DFT results

[DFT-PBEsol] LiRuO₃ (P2₁/c): average distance from the Li site to its 5 nearest neighbors = 2.111 Å